Calculated properties

* SI2O6 (space group C2/c): r2SCAN+rVV10 monolayer electron affinity χ 5.09 eV, layer thickness z_max − z_min from atomic coordinates 1.79 Å, layer-to-layer distance in the crystal 4.02 Å, shortest interatomic distance between layers 2.88 Å
* PbAc2I2 (space group R-3m): r2SCAN+rVV10 monolayer electron affinity χ 3.83 eV, layer thickness z_max − z_min from atomic coordinates 7.72 Å, single-layer strain on separation from the parent crystal 0.0 %, layer-to-layer distance in the crystal 10.95 Å, shortest interatomic distance between layers 4.28 Å
* Al2EuCl8 (space group P2/c): r2SCAN+rVV10 monolayer electron affinity χ 2.22 eV, net moment μ_net of the free-standing layer 7 μB per formula unit, layer thickness z_max − z_min from atomic coordinates 4.95 Å, layer-to-layer distance in the crystal 6.68 Å, shortest interatomic distance between layers 3.67 Å
* SnMnCl4 (space group Pmn21): r2SCAN+U+rVV10 monolayer electron affinity χ 2.81 eV, layer thickness z_max − z_min from atomic coordinates 3.47 Å, layer-to-layer distance in the crystal 4.37 Å, shortest interatomic distance between layers 3.13 Å